RPA@PBEsol//r²SCAN+rVV10 predicts that the reaction 1/2 Cl2(g) → Cl(surface) on Cl-adsorbed GaN(10-10) (θ = 4.1 Cl/nm², initially adsorbate-free surface) (in-plane supercell area: 0.99 nm2) (remark: not checked against measurements) has a mean reaction energy (from zero up to this coverage) of -1.47 eV.

r²SCAN ΔSCF on r²SCAN+rVV10 geometries predicts that a surface O atom (bonded to Zr, and to Zr of the adsorbate; 0.3 Å above the adsorbate-free surface's top heavy atom) beside the adsorbed product of the step O-H* + (O)2Zr(C5H5)(NMe2)* → (O)3Zr(C5H5)* + HNMe2 (earlier: ZrCp(NMe2)3 binds at O-H and loses NMe2 as HNMe2, then the grafted group loses NMe2 as HNMe2 to another O-H) on hydroxylated monoclinic ZrO2(-111), with 4.5 bridging OH per nm² (coverage 0.75 per nm²) (remark: its lab check passed, but had no case like this; the product may have lower forms) has a core-level O 1s binding energy (from the vacuum level of the adsorbate-free surface, calibrated to one measured line) of 534.20 eV, a core-level O 1s binding-energy shift (relative to the substrate's own line) of -0.46 eV, an initial-state part of the O 1s shift (relative to the substrate's own line) of -0.43 eV and a final-state (screening) part of the O 1s shift (relative to the substrate's own line) of -0.03 eV.

DFT-PBEsol gives rutile TiO2 with 2 Ga for Ti and 1 O vacancy in 8 formula units (lowest arrangement found, (101) film clamped to the lattice of SnO2, space group P1) (remark: not checked against measurements; for one orientation of the dopants; the film keeps a shear from its dopants' order) a strain imposed on the film's plane through the basal lattice constant (positive if tensile) of 3.81 % and a strain imposed on the film's plane through lattice constant c (positive if tensile) of 8.21 %.

rev-vdW-DF2//r²SCAN+rVV10 predicts that the reaction O-SnMe(NMe2)2* + H2O → O-SnMe(NMe2)(OH)* + HNMe2 (co-reactant's ligand exchange; following O-H* + SnMe(NMe2)3 → O-SnMe(NMe2)2* + HNMe2; the grafted Sn is bonded to one O and one OH of the surface) on hydroxylated β-Ga2O3(010), with 5.8 terminal OH and 5.8 bridging OH per nm² (1.37 nm² cell) (remark: not checked against measurements) has an adsorption energy before reaction (negative if bound) of -0.69 eV, a reaction energy (from the separated reactants to the separated products) of -0.82 eV, a reaction energy (from the separated reactants to the separated products, at the best site found) of -0.90 eV and a reaction energy (from the separated reactants to the adsorbed products, before desorption) of -0.59 eV.